Computed values

We ran EAM (force field) on Ag5 Al6(001) surface (C2/m) (slab thickness = 13.3 Å) and found that its surface energy σ is 1.14 J m-2. When Co1 Hf1 Si1(010) surface (Pnma) (slab thickness = 9.5 Å) is calculated with vdW-DF-C09 (remark: doubtful: it includes the strain energy of another functional's geometry), the surface energy σ is 3.01 J m-2.